Simulation summary

Br4 I3 Se1 Ta3 [P3m1, No. 156] by r2SCAN+rVV10 → Br 4p orbital occupancy per atom 5.2, centre of gravity of the occupied Br 4p states with respect to the top of the valence band -4.19 eV
K4 Np3 O12 Sc1 [C2/m, No. 12] by r2SCAN+U → average volume per atom 15 A^3/atom
VWAs4 [Cm] by r2SCAN → resistivity × MFP, worst axis 51.0 ×10⁻¹⁶ Ω m², spin polarization of the current 5 %
La10 N3 Si8 [P-62m, No. 189] by r2SCAN → absorption cross section per unit volume of a small sphere in water from 400 to 700 nm 12 μm²/μm³, absorption cross section per unit volume of a small sphere in water from 700 to 1350 nm 4.6 μm²/μm³
Sr2Mn3O8 [C2/m] by r2SCAN+U → spacing between the uppermost valence band and the next one of like spin 0.18 eV
In1 O6 Pd3 [Cmmm, No. 65] by HSE06 → largest sphere-integrated Pd moment magnitude 0.30 μ_B
La3 Sn7 [Cmmm, No. 65] by r2SCAN → interband contribution to ε2 at 0.5 eV 101, interband contribution to ε2 at 0.75 eV 69, interband contribution to ε2 at 1 eV 46, interband contribution to ε2 at 1.25 eV 32, interband contribution to ε2 at 1.5 eV 23, interband contribution to ε2 at 2 eV 21
Ba6Si2HBr3 [C2/m] by r2SCAN+rVV10 shifted to the HSE06 gap → 589 nm refractive index along an indicatrix axis inclined at 4° to a 2.01, n (E ∥ b, λ = 589 nm) 2.43, n (λ = 589 nm, E nearly ⊥ ab) 2.69